DFT results

We ran r2SCAN on Ti₂PN (space group P6₃/mmc) and found that its magnetic moment per atom is 0.00 Bohr magnetons per atom.